compound & case & theory & remark & maximum cross-section σ_max of the 1st of 2 O K-edge absorption peaks [Mb] & maximum cross-section σ_max of O K-edge absorption peak 2 of 2 [Mb] \\
\hline
reduced-density amorphous InGaZnO4 (ρ = 4.75 g cm⁻³) & O atom (neighbours Ga at 1.82 Å (which has 4 O), Zn at 1.94 Å (4 O), In at 2.04 Å (4 O)), defect-free, quenched sample 2, 1 eV broadening, energy scale calibrated to ZnO's measured peak & r2SCAN with a full core hole & not checked against measurements; a learned potential made the glass & 1.11 & 0.49 \\